Calculated properties

| compound | symmetry | method | result |
|---|---|---|---|
| C18H15BrF3NO | P1, #1 | r2SCAN+rVV10 shifted to the HSE06 gap | refractive index at long wavelengths 1.74; electronic permittivity 3.01; refractive index at 589 nm 1.78; birefringence at long wavelengths 0.276; birefringence at 589 nm 0.315; Abbe number 24 |
| Ba2IrPdGa6 | R-3m, #166 | r2SCAN meta-GGA | states at the Fermi level 0.47 per eV per atom |
| Rb3TbHo2O6 | C2/m, #12 | r2SCAN meta-GGA | mean electron effective mass 0.58 electron masses |
| Sc4IrCu2Al | R-3m | r2SCAN meta-GGA | states at the Fermi level 0.56 per eV per atom |
| Ti9ZnBi2 | P4/mmm, #123 | r2SCAN meta-GGA | mean Bader charge (Ti) 0.53 e; mean Bader charge (Zn) -1.57 e; mean Bader charge (Bi) -1.62 e |
| FeV(PO4)2 | P1, #1 | HSE06 hybrid DFT | sizes of the largest moments within atomic spheres (Fe) 4.04 μB; sizes of the largest moments within atomic spheres (V) 1.51 μB |
| ZrMn2SiC | Cmcm, #63 | r2SCAN meta-GGA | volume 12.8 Å³ per atom |
| Ce(SO4)(OH) | P21/c, #14 | r2SCAN+U | bulk over shear modulus 2.50; longitudinal sound speed 5.33 km/s; transverse sound speed 2.72 km/s; mean sound speed 3.05 km/s; Debye temperature 398 K; minimum lattice thermal conductivity 1.2 W/(m K) |